We ran r2SCAN on W2Mo (Fmmm) and found that its interband part of Im ε(ω) at a photon energy of 0.5 eV is 26, its interband part of Im ε(ω) at a photon energy of 0.75 eV is 27, its interband part of Im ε(ω) at a photon energy of 1 eV is 22, its interband part of Im ε(ω) at a photon energy of 1.25 eV is 18, its interband part of Im ε(ω) at a photon energy of 1.5 eV is 19 and its interband part of Im ε(ω) at a photon energy of 2 eV is 28.